Computed values

bare TiN(100), MoCl5 adsorbed on a full inhibitor layer of diethyl disulfide (bound by Et2S2 → 2 C2H5S*; 2.8 per nm²), 1.78 nm² cell, gas at 10 Pa by transition-state theory on optB88-vdW//r2SCAN+rVV10 (remark: not checked against measurements; its electronic state is in doubt; the adsorbed precursor is ionized, so this holds only at about one per cell; with estimated vibrations) -> log10(θ) at adsorption-desorption equilibrium for the intact molecule, 400 °C, reactions ignored -3.1
amorphous HfO2 with 6.7 OH/nm², (cyclopentadienyl)tris(dimethylamido)zirconium adsorbed on a full inhibitor layer of (dimethylamino)trimethylsilane (bound by SiMe3(NMe2) + H* → SiC3H9* + C2H7N; 2.5 per nm²), less one molecule per cell,, surface cell area 1.19 nm², p = 10 Pa by transition-state theory on ωB97M-V//r2SCAN+rVV10 (remark: not checked against measurements; one patch of a glass that a learned potential made; with estimated vibrations) -> log10(θ) at adsorption-desorption equilibrium for the intact molecule, 250 °C, reactions ignored -3.5
bare W(110) surface, tetrakis(dimethylamido)molybdenum adsorbed on a full inhibitor layer of aniline (bound by aniline → C6H6N* + ½ H2; 2.7 per nm²), surface cell area 1.48 nm², p = 10 Pa by transition-state theory on optB88-vdW//r2SCAN+rVV10 (remark: not checked against measurements; with estimated vibrations) -> log10(θ) at adsorption-desorption equilibrium for the intact molecule, 250 °C, reactions ignored -6.0
bare Cu(111) surface, tricarbonyl(trimethylenemethane)ruthenium adsorbed on a full inhibitor layer of diethyl sulfide (bound by Et2S → C4H9S* + ½ H2; 2.7 per nm²), less one molecule per cell,, surface cell area 1.48 nm², p = 10 Pa by transition-state theory on r2SCAN+rVV10 (remark: not checked against measurements; the inhibitors move aside, over an unknown barrier; with estimated vibrations) -> log10(θ) at adsorption-desorption equilibrium for the intact molecule, 250 °C, reactions ignored -5.4
methylated a-SiO2 (SiOCH model) with 2.8 Si-CH3 and 1.4 OH per nm², N2H4 adsorbed on a full inhibitor layer of acetic acid (bound by AcOH + OH* → C2H3O2* + H2O; 0.7 per nm²), surface cell area 1.45 nm², p = 10 Pa by transition-state theory on r2SCAN+rVV10 (remark: this method missed its lab check on layers' densities and losses; one patch of a glass that a learned potential made; the slab may have a lower form) -> log10(θ) at adsorption-desorption equilibrium for the intact molecule, 250 °C, reactions ignored -8.4
bare Ru(0001) surface, HfCl4 adsorbed on a full inhibitor layer of acetone (bound by acetone → C3H5O* + ½ H2; 4.4 per nm²), less one molecule per cell,, surface cell area 1.57 nm², p = 10 Pa by transition-state theory on r2SCAN+rVV10 (remark: not checked against measurements; with estimated vibrations) -> log10(θ) at adsorption-desorption equilibrium for the intact molecule, 250 °C, reactions ignored -0.8
Cu2O(100) with 5.6 bridging OH per nm² (a model of copper's native oxide), HfCl4 adsorbed on a full inhibitor layer of acetylacetone (enol) (bound by Hacac + OH* → C5H7O2* + H2O; 2.8 per nm²), less one molecule per cell,, 1.43 nm² cell, gas at 10 Pa by transition-state theory on HSE06-D3(BJ)//r2SCAN+rVV10 (remark: not checked against measurements; with estimated vibrations) -> log10(θ) at adsorption-desorption equilibrium for the intact molecule, 250 °C, reactions ignored 0.0
bare Rh(111) surface, tetrakis(dimethylamido)hafnium adsorbed on a full inhibitor layer of (dimethylamino)trimethylsilane (bound by SiMe3(NMe2) → SiC5H14N* + ½ H2; 2.0 per nm²), surface cell area 0.99 nm², p = 10 Pa by transition-state theory on optB88-vdW//r2SCAN+rVV10 (remark: not checked against measurements; its electronic state is in doubt; r2SCAN+rVV10's magnetism here may be an artefact; with estimated vibrations) -> log10(θ) at adsorption-desorption equilibrium for the intact molecule, 250 °C, reactions ignored -3.9